Computed values

Calculations on thermal atomic layer deposition of ruthenium on Ru(101̄5) from ruthenium acetylacetonate (Ru(acac)3) and O₂ (doses: 10 Pa for 2 s then 100 Pa for 10 s, with 5 s purges, acac: acetylacetonate) with a mean-field microkinetic model on rev-vdW-DF2 (worse than guessing on published processes) (remark: this model missed its lab check; every site acts as a step edge in the model; the precursor already loosens a ligand as it lands; the model has no sink for the precursor's carbon, so any that stays limits growth; saturation is unsure, as dense layers rebuild the surface; rests on which adsorbates are assumed to crowd each other; the precursor may go on decomposing, so the real window may end far lower; the film may be impure; near this end, a gap in growth may be false, as a full layer can jam in the model) yield a lowest temperature of the ALD window (scanned from 50 to 400 °C) of 200 °C.

With optB88-vdW//rev-vdW-DF2, we obtain for the reaction AlI* → Al* + I* on Al/Ni-terminated NiAl(110) (remark: the same calculation in rev-vdW-DF2 missed its lab check) an activation barrier from the adsorbed reactant of 0.68 eV and an energy of the transition state relative to the gas-phase reactant of -1.68 eV.